According to DFT (r2SCAN), Mg3Ag5Sn (P63/mcm, no. 193) has a mean Mg Bader volume of 6.3 Å^3, a mean Ag Bader volume of 24.7 Å^3 and a mean Sn Bader volume of 25.4 Å^3.

At the DFT (r2SCAN) level, TlEuMo2O8 (P4/nnc, no. 126) shows a mean Tl Bader volume of 29.2 Å^3, a mean Eu Bader volume of 14.7 Å^3, a mean Mo Bader volume of 10.6 Å^3 and a mean O Bader volume of 15.1 Å^3.

At the DFT (r2SCAN) level, Sc2VRu3 (Cmmm) shows a mean Sc Bader volume of 9.7 Å^3, a mean V Bader volume of 10.0 Å^3 and a mean Ru Bader volume of 20.7 Å^3.

According to DFT (r2SCAN), CaLa2Ga6 (P6/mmm, no. 191) has a mean Ca Bader volume of 15.3 Å^3, a mean La Bader volume of 24.3 Å^3 and a mean Ga Bader volume of 24.8 Å^3.